Simulation summary

compound & symmetry & system & theory & remark & result \\
\hline
AlScIn$_2$N$_4$ & Cm & uniaxial ε_[100] = +2%, ε$_⊥$ = 0 & AM05 & - & directional harmonic mean hole mass ⟨1/m$_h$*⟩⁻¹ 1.479 mₑ; energy relative to the unstrained structure 3.622 meV per atom; σ$_{uniaxial}$ (tensile > 0) 4.524 GPa \\
Ti$_3$HfO$_8$ & P2 & (001)-plane biaxial strain: +3%, cell clamped out of plane & DFT-PBE & - & directional harmonic mean hole mass ⟨1/m$_h$*⟩⁻¹ 1.693 mₑ \\
HgNa$_2$O$_2$ & I4/mmm & (001)-plane biaxial strain: +2.4%, cell clamped out of plane & DFT (LDA) & doubtful & directional harmonic mean hole mass ⟨1/m$_h$*⟩⁻¹ 1.738 mₑ \\
Al$_2$Ga$_4$InYN$_8$ & Pm & -1.2% [100] uniaxial strain & DFT-PBE & - & directional harmonic mean hole mass ⟨1/m$_h$*⟩⁻¹ 0.874 mₑ \\
MgBr$_2$ & - & isolated sheet & PBE+D3(BJ) & - & directional harmonic mean hole mass ⟨1/m$_h$*⟩⁻¹ 1.339 mₑ \\
CsLiMoS4 & F-43m & - & DFT-PBEsol & doubtful & directional harmonic mean hole mass ⟨1/m$_h$*⟩⁻¹ 1.185 mₑ \\
AuAlTi2O6 & Pmm2 & at 10 GPa & LDA+U & doubtful & directional harmonic mean hole mass ⟨1/m$_h$*⟩⁻¹ 1.931 mₑ \\
Al$_3$As$_2$Sb & P3m1 & (10$\bar{1}$0)-plane biaxial strain: +1.5% & DFT-r2SCAN & - & directional harmonic mean hole mass ⟨1/m$_h$*⟩⁻¹ 0.251 mₑ; energy relative to the unstrained structure 4.814 meV per atom; mean in-plane normal stress in the tension-positive convention 2.022 GPa \\
Li2TaNbO6 & R-3 & - & DFT-PBEsol & - & directional harmonic mean hole mass ⟨1/m$_h$*⟩⁻¹ 1.769 mₑ \\
GeHf2O6 & C222 & -1% biaxial strain in the (100) plane & PW91 & doubtful & directional harmonic mean hole mass ⟨1/m$_h$*⟩⁻¹ 2.774 mₑ \\
Ti$_2$PbSnO$_6$ & P4mm & - & DFT-PBEsol & - & directional harmonic mean hole mass ⟨1/m$_h$*⟩⁻¹ 0.567 mₑ \\
ZrTiBa$_2$O$_6$ & P4/mmm & - & r²SCAN+rVV10 & doubtful & directional harmonic mean hole mass ⟨1/m$_h$*⟩⁻¹ 1.345 mₑ \\
Ta$_2$O$_5$ & Pmmn & +0.75% [010] uniaxial strain & DFT-PBEsol & - & directional harmonic mean hole mass ⟨1/m$_h$*⟩⁻¹ 2.154 mₑ; energy relative to the unstrained structure 0.570 meV per atom; σ$_{uniaxial}$ (tensile > 0) 1.952 GPa \\
TaPb$_2$ScO$_6$ & P4/mmm & - & DFT-PBEsol & doubtful & directional harmonic mean hole mass ⟨1/m$_h$*⟩⁻¹ 0.476 mₑ \\
V$_2$NbTaO$_{10}$ & Pm & [010]–[100] shear strain: +3.38% & DFT-PBE & - & directional harmonic mean hole mass ⟨1/m$_h$*⟩⁻¹ 2.714 mₑ; energy relative to the unstrained structure 2.053 meV per atom; shear component of the stress tensor 1.429 GPa \\
Mo4SSe7 & Pm & -3% biaxial strain in the (001) plane & r²SCAN+D3(BJ) & - & directional harmonic mean hole mass ⟨1/m$_h$*⟩⁻¹ 1.155 mₑ; energy relative to the unstrained structure 28.91 meV per atom; mean in-plane normal stress in the tension-positive convention -7.839 GPa \\
Y$_2$La$_4$O$_9$ & C2/m & (001)-plane biaxial strain: -2.25%, cell clamped out of plane & DFT-r2SCAN & - & directional harmonic mean hole mass ⟨1/m$_h$*⟩⁻¹ 1.616 mₑ; energy relative to the unstrained structure 16.84 meV per atom; mean in-plane normal stress in the tension-positive convention -7.822 GPa \\
Sn$_4$ZrS$_8$Se$_2$ & P3m1 & - & rev-vdW-DF2 & - & directional harmonic mean hole mass ⟨1/m$_h$*⟩⁻¹ 0.563 mₑ \\
Re$_2$AuLiO$_8$ & I$\bar{4}$ & - & DFT-PBE & doubtful & directional harmonic mean hole mass ⟨1/m$_h$*⟩⁻¹ 2.001 mₑ \\
In$_2$GeSiO$_7$ & Cm & - & DFT-PBEsol & doubtful & directional harmonic mean hole mass ⟨1/m$_h$*⟩⁻¹ 1.974 mₑ \\
Cs$_{2}$CdSeSO$_{6}$ & R3m & at 1.5 gigapascals & DFT-r2SCAN & doubtful & directional harmonic mean hole mass ⟨1/m$_h$*⟩⁻¹ 6.872 mₑ \\
TiSiO$_4$ & Cmmm & - & rSCAN & - & directional harmonic mean hole mass ⟨1/m$_h$*⟩⁻¹ 1.784 mₑ \\
In$_8$Te$_2$Se$_5$S & - & isolated sheet, in-plane uniaxial ε = -1.5%, ⊥ shortest lattice translation & PBE+D3(BJ) & - & directional harmonic mean hole mass ⟨1/m$_h$*⟩⁻¹ 0.279 mₑ \\
HfZrO4 & P-4m2 & at 3 GPa & DFT-r2SCAN & doubtful & directional harmonic mean hole mass ⟨1/m$_h$*⟩⁻¹ 1.635 mₑ \\